Computed values

[r²SCAN+rVV10] amorphous SiO2 with 4.1 Si-CH3 per nm², etch step (*O)3Si(CH3) + HF(g) → (*O)3SiF + CH4(g) (HF replacing CH3), Si site, starting bonds (Å): O 1.62, O 1.64, O 1.67, C 1.85, cell 1.45 nm² (remark: one patch of a glass that a learned potential made; one site of one small amorphous model): interatomic Si-F distance in the activated complex (bond made by the reaction) = 1.94 Å, interatomic C-H distance in the activated complex (bond made by the reaction) = 1.34 Å, r(F-H) at the TS, bond broken = 1.18 Å, r(Si-C) at the TS, bond broken = 2.12 Å, lower bound on the imaginary-mode wavenumber of the transition state = 865 cm^-1